Formula; Space group; System; Method; Remark; Result
Zr-doped InGaZnO4 (R3m, 11.1% of Ga sites substituted, 1.4×10²¹ cm⁻³); -; ordered uncharged dopants in a crystal with separate gallium and zinc layers, r2SCAN-optimized lattice of the undoped material, spin-orbit effects ignored; r2SCAN; not checked against measurements; "height of the Fermi level above the conduction band bottom for rigid-band doping of the pure crystal to the same free-electron density 1.338 eV; rigid-band density of states at the Fermi level of the undoped host at the same electron concentration 2.1e+21 per eV per cm³"
Ca- and Ta-codoped o-ZrO2 (Pca2₁), Ca at 3.12% and Ta at 6.25% of the cation sublattice; -; 0 GPa, Zr29Ta2CaO64 quasirandom supercell, single configuration; r²SCAN+rVV10; -; "⟨Z*⟩ of Ta 6.30 e; ⟨Z*⟩ of Zr 5.38 e; ⟨Z*⟩ of Ca 2.58 e; ⟨Z*⟩ of O -2.67 e"
gaseous i-C3F7; -; name: heptafluoroisopropyl radical; PBE0-D3(BJ)//ωB97X-D3(BJ); not checked against measurements; "vertical ionization energy 10.92 eV; EA_v 1.45 eV; negative-ion vertical detachment energy 3.21 eV"
one W atom on free-standing monolayer 1T-TiS2 with one S vacancy in the upper face; -; -; RPBE on r²SCAN+rVV10 geometries; "not checked against measurements; a lower path may be missing; a trap on the path costs more to leave; from below, a trap on the path costs more to leave; the highest hop lies on one face, not in the crossing"; "activation energy for passing through the sheet from above, starting from the landing site 0.98 eV; penetration barrier from below, relative to the landing site 1.32 eV"
α-quartz SiO2(10-10) with 7.6 vicinal silanols per nm²; -; band of the O-H stretch of hydrogen-bonded OH bonded to Si (5 modes per cell), 1.3 nm² per periodic cell; PBEsol; -; d_avg of the bonds involved in the stretching mode 1.002 Å
hexagonal titanium diboride; P6/mmm; vacancy-assisted silicon migration, Ti-site substitutional–vacancy pair, vacancy also on the Ti site; RPBE on r²SCAN geometries; "the same calculation in r2SCAN missed its lab check; may not be converged with the cell's size; an upper bound"; activation energy for diffusion with a frozen-in vacancy concentration 3.89 eV
diamond (carbon); -; point defect K_C; DD-RSH-CAM; -; "ZPL of the conduction-band-to-defect transition (initial charge state +1) 3.26 eV; lattice reorganization energy λ (e⁻ capture, initial q = +1) 0.23 eV; mean energy of the phonons coupled to electron capture by a center of charge +1 99 meV; lower bound on the electron–phonon coupling strength (Huang–Rhys S) for electron capture at defect charge +1 2.3; classical ΔEb for nonradiative electron capture at charge +1 10.02 eV; emission peak energy for radiative electron capture in charge state +1 3.03 eV"
hcp Ru(0001) / 1 atomic plane of rock-salt TiN(001) / hcp Ru(0001) junction; -; layers given from bottom to top, coincidence supercell of 16:11:16 surface cells, strain ≤ 2.1%, close-packed directions rotated by 4° then 4° from one crystal to the next; RPBE; "the same calculation in r2SCAN missed its lab check; an idealized interface; a layer is distorted or partly rebuilt; a lower structure may exist"; interface work of adhesion, TiN/top Ru 1.83 J m-2